Simulation summary

crystal  system  functional  remark  result
gaseous pyridazine  -  CCSD(T)//ωB97X-D3(BJ)  -  vertical ionization energy 9.21 eV; adiabatic ionization energy 8.70 eV
gaseous HfF4(OH2)  name: aquatetrafluorohafnium  r2SCAN-D4//ωB97X-D3(BJ)  not checked against measurements  vertical ionization energy 12.56 eV; vertical electron affinity 0.20 eV; adiabatic electron affinity (the anion is in loosely held pieces) 0.17 eV; anion vertical detachment energy (the anion is in loosely held pieces) 2.73 eV
gaseous CrOBr3  name: tribromooxochromium  r2SCAN-D4//ωB97X-D3(BJ)  not checked against measurements; the double hybrid and the other functionals disagree  vertical ionization energy 9.25 eV; anion vertical detachment energy 4.07 eV
gaseous GeCl2(OH)  name: dichloro(hydroxo)germanium  CCSD(T)//ωB97X-D3(BJ)  not checked against measurements  vertical ionization energy 9.39 eV; adiabatic ionization energy 8.19 eV; vertical electron affinity 2.54 eV; adiabatic electron affinity 3.54 eV; anion vertical detachment energy 4.45 eV
gaseous RuEt(CO)2  name: dicarbonyl(ethyl)ruthenium  r2SCAN-D4//ωB97X-D3(BJ)  not checked against measurements  vertical ionization energy 8.54 eV; adiabatic ionization energy 7.07 eV; vertical electron affinity 1.53 eV; adiabatic electron affinity 1.75 eV; anion vertical detachment energy 1.84 eV
gaseous W(CO)(N2)  name: carbonyl(dinitrogen)tungsten  CCSD(T)//ωB97X-D3(BJ)  not checked against measurements; a ground state's spin is unsure  vertical ionization energy 6.64 eV; adiabatic ionization energy 6.47 eV; adiabatic electron affinity 1.83 eV
gaseous CdCl2  name: cadmium dichloride  r2SCAN-D4//ωB97X-D3(BJ)  this method's mean absolute error is over its lab check's limit  vertical ionization energy 10.74 eV
gaseous AlCl  name: aluminium monochloride  PBE0-D3(BJ)//ωB97X-D3(BJ)  -  vertical ionization energy 9.23 eV; adiabatic ionization energy 9.13 eV
gaseous TiCl2Br  name: bromodichlorotitanium  ωB97M-V//ωB97X-D3(BJ)  unsure, as CCSD(T) disagrees  vertical ionization energy 9.35 eV
gaseous MoCl4(NH2)  name: amidotetrachloromolybdenum  B2GP-PLYP-D3(BJ)//ωB97X-D3(BJ)  not checked against measurements  vertical ionization energy 8.73 eV; adiabatic ionization energy 8.65 eV; vertical electron affinity 3.25 eV; adiabatic electron affinity 3.57 eV; anion vertical detachment energy 3.72 eV
gaseous Nb(NMe2)  name: (dimethylamido)niobium  ωB97M-V//ωB97X-D3(BJ)  not checked against measurements  vertical ionization energy 6.13 eV; adiabatic ionization energy 5.95 eV; vertical electron affinity 0.54 eV; adiabatic electron affinity 0.59 eV; anion vertical detachment energy 0.59 eV
gaseous SiH2(py)  name: dihydrido(pyridine)silicon  B2GP-PLYP-D3(BJ)//ωB97X-D3(BJ)  not checked against measurements  vertical ionization energy 6.87 eV; adiabatic ionization energy 6.28 eV; vertical electron affinity 0.28 eV; adiabatic electron affinity 0.65 eV; anion vertical detachment energy 0.89 eV
gaseous IrClBr3  name: tribromochloroiridium  B2GP-PLYP-D3(BJ)//ωB97X-D3(BJ)  not checked against measurements; a ground state's spin is unsure  vertical ionization energy 8.83 eV; adiabatic ionization energy 8.61 eV; vertical electron affinity 3.34 eV; adiabatic electron affinity 4.22 eV
gaseous Hf(EtCp)(NMe2)3  name: tris(dimethylamido)(ethylcyclopentadienyl)hafnium  PBE0-D3(BJ)//ωB97X-D3(BJ)  not checked against measurements  vertical ionization energy 6.74 eV; adiabatic ionization energy 6.47 eV
gaseous TiCp(OH)3  name: (cyclopentadienyl)trihydroxotitanium  B2GP-PLYP-D3(BJ)//ωB97X-D3(BJ)  not checked against measurements  vertical ionization energy 9.14 eV; adiabatic ionization energy 8.31 eV; adiabatic electron affinity 0.43 eV; anion vertical detachment energy 0.98 eV
gaseous B(OMe)  name: methoxoboron  CCSD(T)//ωB97X-D3(BJ)  not checked against measurements  vertical ionization energy 9.36 eV; adiabatic ionization energy 9.05 eV